Q: What does PET-OMAD-S (machine-learned potential) give for LiZnIn (C2/m, #12) (remark: without LO-TO splitting)?
A: The highest-frequency Γ mode without LO–TO splitting is 335 cm^-1.

Task: estimate the DFT (PBEsol) result for TlSe-type thallium indium sulfide (remark: without LO-TO splitting).
Answer: highest-frequency Γ mode without LO–TO splitting 330 cm^-1

Q: What does rVV10 give for ZrCr2Se8 (P-3m1, #164) (remark: without LO-TO splitting)?
A: The highest-frequency Γ mode without LO–TO splitting is 397 cm^-1.

Task: estimate the SevenNet-l3i5 (machine-learned potential) result for Zr4Ti4CdAg3 (I4mm, #107) (remark: without LO-TO splitting).
Answer: highest-frequency Γ mode without LO–TO splitting 213 cm^-1

Task: estimate the DFT (PBEsol) result for ScGaN2 (P3m1, #156) (at a pressure of 6 GPa) (remark: without LO-TO splitting).
Answer: highest-frequency Γ mode without LO–TO splitting 638 cm^-1

Q: What does SevenNet-l3i5 (machine-learned potential) give for Cd2CoSn (P6_3/mmc, #194) (remark: without LO-TO splitting)?
A: The highest-frequency Γ mode without LO–TO splitting is 180 cm^-1.

Task: estimate the MACE-MPA-0 (machine-learned potential) result for ScHfTi5Nb (Amm2, #38) (remark: without LO-TO splitting).
Answer: highest-frequency Γ mode without LO–TO splitting 205 cm^-1

Task: estimate the rigid-ion Morse (force field) result for ZnSi2O5 (C2/c, #15) (remark: without LO-TO splitting).
Answer: highest-frequency Γ mode without LO–TO splitting 968 cm^-1

Q: What does hybrid DFT (HSE06) give for NiAl2Cu3 (Pmmm) (remark: without LO-TO splitting)?
A: The highest-frequency Γ mode without LO–TO splitting is 346 cm^-1.

Q: What does DFT (PBEsol) give for MoNi4 (R-3m, #166) (remark: without LO-TO splitting)?
A: The highest-frequency Γ mode without LO–TO splitting is 290 cm^-1.

Task: estimate the MACE-MPA-0 (machine-learned potential) result for B1 tantalum(IV) carbide ((001)-plane biaxial strain: +0.8%) (remark: without LO-TO splitting).
Answer: highest-frequency Γ mode without LO–TO splitting 451 cm^-1

Q: What does N12 give for Y3SiN (Pm-3m) (remark: without LO-TO splitting)?
A: The highest-frequency Γ mode without LO–TO splitting is 485 cm^-1.

Q: What does PET-OMat-S (machine-learned potential) give for Y3Ga3Zn2N2 (R-3m, #166) (remark: without LO-TO splitting)?
A: The highest-frequency Γ mode without LO–TO splitting is 510 cm^-1.

Task: estimate the PET-OMat-S (machine-learned potential) result for Na2InAlS4 (I-4, #82) (remark: without LO-TO splitting).
Answer: highest-frequency Γ mode without LO–TO splitting 423 cm^-1

Q: What does HSE06+D3(BJ) give for C8H6Se2 (P21/c) (at 6 GPa) (remark: without LO-TO splitting)?
A: The highest-frequency Γ mode without LO–TO splitting is 3308 cm^-1.

Q: What does PET-OMat-S (machine-learned potential) give for NbVNi4 (Pmmn, #59) (remark: without LO-TO splitting)?
A: The highest-frequency Γ mode without LO–TO splitting is 314 cm^-1.